Simulation summary

[HSE06 hybrid DFT] monoclinic HfO2 [P21/c], Sn on Hf's site next to interstitial Cu (remark: some electrons of Sn_Hf–Cu_i(-3) may be the host's own; the host may rearrange around Sn_Hf–Cu_i(-3)): metastable (2−/3−) CTL above the VBM = 5.02 eV, metastable (2−/3−) CTL below the CBM = 0.67 eV